DFT results

HISS+SOC predicts that the (100) surface of Bi2O2Se in C2/c (8.3 Å film) has an IP of 5.27 eV. In experiments on Bi2O2Se (I4/mmm), the ionisation energy is 5.1 eV (n-type, valence band level).

r2SCAN+D3(BJ) gives InBiSb2Se6 in Cm an average electron effective mass of 0.24 m0.

PET-MAD-S 1.6 (machine-learned potential) predicts that the AlY3Se2 (001) surface in Immm (6.3 Å film) has a surface energy γ of 1.05 J m-2.

HSE06 hybrid DFT gives a neutral interstitial hydrogen atom in In2Sc2Y3N7 in R3m (42-atom cell) a theoretical largest spacing between adjacent energy levels near the Fermi level of 1.694 eV and a theoretical HOMO-LUMO gap of 0.000 eV.

PBEsol+DMFT predicts that the (11-20) surface of TlCdCrCl6 in P312 (6.5 Å film) has a largest lasting magnetic moment of any d shell in the paramagnetic regime of 3.007 μ_B and a largest instantaneous d-shell magnetic moment of 3.163 μ_B.

GGA-PBEsol gives the neutral germanium vacancy (site 1 of 10) in Ge5Si2 in R3m (42-atom cell, Si-rich) (remark: doubtful) an E_form of 2.18 eV.

HSE06 hybrid DFT gives Re substituting for Mo in ZrWMo2S8 in P-6m2 (1 in 6) a mean density of states in a window of roughly ±0.4 eV centred on E_F of 0.182 states/eV per atom.

r2SCAN meta-GGA predicts that nickel on the copper site in Cu2Ag3 in I4/mmm (1 in 10) has an energy of substitution of 0.29 eV.